With r2SCAN meta-GGA, we obtain for orthorhombic Sr<sub>7</sub>Ru<sub>3</sub>O<sub>13</sub> [Pbam] a ρ of 5.76 g/cm^3, an energy above the convex hull of competing phases of 6 meV per atom, a cohesive energy (E<sub>coh</sub>) of 5.38 eV/atom and a total density of states (TDOS) at E<sub>F</sub> of 0.18 per eV per atom. Calculations on cubic Lu<sub>2</sub>Ni<sub>2</sub>O<sub>7</sub> [Fd-3m] with r2SCAN+U yield a ρ of 8.45 g/cm^3 and an energy above the convex hull of competing phases of 33 meV per atom. Calculations on monoclinic NaNi<sub>2</sub>O<sub>4</sub> [P2<sub>1</sub>/m] with r2SCAN+U yield a ρ of 4.42 g/cm^3 and an energy above the convex hull of competing phases of -10 meV per atom. With r2SCAN meta-GGA, we obtain for monoclinic BaPd<sub>5</sub>Sb<sub>4</sub> [C2/m] a ρ of 7.91 g/cm^3, an energy above the convex hull of competing phases of 114 meV per atom, a cohesive energy (E<sub>coh</sub>) of 3.82 eV/atom and a total density of states (TDOS) at E<sub>F</sub> of 0.49 per eV per atom. Calculations on Lu2Au3Al5 [Cmc21] with r2SCAN meta-GGA yield a ρ of 9.72 g/cm^3, an energy above the convex hull of competing phases of 5 meV per atom, a cohesive energy (E<sub>coh</sub>) of 4.37 eV/atom and a total density of states (TDOS) at E<sub>F</sub> of 0.25 per eV per atom. With r2SCAN meta-GGA, we obtain for orthorhombic LaMg<sub>2</sub>NbN<sub>4</sub> [Pmn2<sub>1</sub>] a ρ of 4.65 g/cm^3, an energy above the convex hull of competing phases of 10 meV per atom and a cohesive energy (E<sub>coh</sub>) of 5.42 eV/atom. With r2SCAN meta-GGA, we obtain for cubic ZnSc<sub>26</sub>N<sub>27</sub> [Fm-3m] a ρ of 4.37 g/cm^3, an energy above the convex hull of competing phases of 28 meV per atom, a cohesive energy (E<sub>coh</sub>) of 6.43 eV/atom and a total density of states (TDOS) at E<sub>F</sub> of 0.11 per eV per atom. Calculations on tetragonal Fe<sub>2</sub>Ga<sub>2</sub>AlN<sub>5</sub> [I-4m2] with r2SCAN meta-GGA yield a ρ of 5.22 g/cm^3, an energy above the convex hull of competing phases of 33 meV per atom and a cohesive energy (E<sub>coh</sub>) of 4.87 eV/atom.